First-principles data

At the HSE06 level, V_Si near the Si3N4/Si(111) interface (0.7 Å into the Si from interface 1, at a site bonded to 1 N + 3 Si) (remark: one site in one model; the defect moves or rebonds away from this site; this method missed its lab check) shows an isotropic Si-29 hyperfine coupling of the atom with the most spin (charge state +1) of -285.5 MHz.
According to HSE06, near-interface V_Si in a SiO2/Si0.75Ge0.25(110) stack (Si0.75Ge0.25 strained to Si) (8.5 Å into the Si0.75Ge0.25 from interface 2, at a site bonded to 1 Ge + 3 Si) (remark: one site in one model; this method missed its lab check) has an isotropic Si-29 hyperfine coupling of the atom with the most spin (charge state +1) of -271.1 MHz.
At the HSE06 level, near-interface V_Si in a SiO2/Si0.5Ge0.5(001) stack (Si0.5Ge0.5 strained to Si) (7.9 Å into the Si0.5Ge0.5 from interface 1, at a site bonded to 2 Ge + 2 Si) (remark: one site in one model; this method missed its lab check) shows an isotropic Si-29 hyperfine coupling of the atom with the most spin (charge state -1) of -525.0 MHz.
According to HSE06, Si on C's site near the interface of nitrided SiO2 on the polar faces of 4H-SiC (0.4 Å into the 4H-SiC from interface 2, the C face, (000-1), of 4H-SiC against nitrided SiO2, at a site bonded to 1 O + 3 Si) (remark: one site in one model; this method missed its lab check) has an isotropic Si-29 hyperfine coupling of the atom with the most spin (charge state +1) of 3.8 MHz.
According to HSE06, near-interface oxygen vacancy in a-La2O3/a-SiO2 (1.5 Å into the amorphous SiO2 from interface 2, at a site bonded to 1 La + 2 Si) (remark: one site in one model; this method missed its lab check) has an isotropic Si-29 hyperfine coupling of the atom with the most spin (charge state +1) of -843.0 MHz.
At the HSE06 level, a near-interface V_O plus Cl for SiO2 on Si(001) (interface model 2) (0.8 Å into the Si from interface 1) (remark: one site in one model; the passivant doesn't stay bonded at the defect; its rebonding leaves an atom further out short of a bond; its depth differs with its charge; this method missed its lab check) shows an isotropic Si-29 hyperfine coupling of the atom with the most spin (charge state 0) of -323.8 MHz.
At the HSE06 level, an N vacancy near the interface of amorphous Al2O3 on amorphous Si3N4 (5.2 Å into the amorphous Si3N4 from interface 2, at a site bonded to 3 Si) (remark: one site in one model; this method missed its lab check) shows an isotropic Si-29 hyperfine coupling of the atom with the most spin (charge state +2) of -520.0 MHz.